Calculated properties

## KNCO (space group R3m)
QSGW results
theoretical energy band gap: 8.8 eV

## Al2 In1 (space group P3̄m1, trigonal)
PET-MAD-S 1.6 (machine-learned potential) results
remark: without LO-TO splitting
maximum zone-center phonon frequency (no LO-TO splitting): 299 cm⁻¹